First-principles data

a regular Si-O bond near the interface of amorphous SiO2 on β-Ga2O3(-201), 1.7 Å into the amorphous SiO2 from interface 1, total charge 0, reaction: Si-O + H2 → Si-H + H-O; DFT (r2SCAN) (remark: one path at one site in one model; the bonds that change differ from those named; an end point may not be fully relaxed; more than one step, with one saddle converged; the reactants have a lower arrangement; only H's modes are counted; not checked against measurements); change in forward barrier height due to zero-point energy, for hydrogen: 0.003 eV; forward-barrier shift from zero-point motion with deuterium: 0.002 eV; zero-point vibrational energy correction to the reverse activation barrier, ordinary hydrogen (¹H): -0.051 eV; ΔE_ZPE,rev (D): -0.036 eV; ΔZPE of reaction for H: 0.054 eV; ZPE(final state) − ZPE(initial state), D isotope: 0.038 eV